Crystal & Case & Functional & Result \\
\hline
MoSi2-type Au$_{2}$Al & (001) surface plane, 8.7 Å film & r²SCAN & E$_{surf}$ 1.34 J m-2 \\
w-boron nitride & (10$\bar{1}$0) surface plane, 19.9 Å film & HSE06@PBE & IP 7.26 eV \\